First-principles data

Crystal	Symmetry	Case	Functional	Lattice thermal conductivity along c at 300 K by the Boltzmann equation in r2SCAN+U [W/(m K)]
spinel MgRh2O4	Fd-3m	temperature: 300	r2SCAN+U	55.97
MgZnNi₃O₈	R3m	temperature: 300	r2SCAN+U	16.66
Bi₂NiO₆	P312	temperature: 300, grain: 20	r2SCAN+U	4.96
GaVO4	Cmcm	temperature: 300	r2SCAN+U	11.03
CoPtAsO6	P312	temperature: 300	r2SCAN+U	26.07
CeVO4F	Pnma	temperature: 300	r2SCAN+U	1.78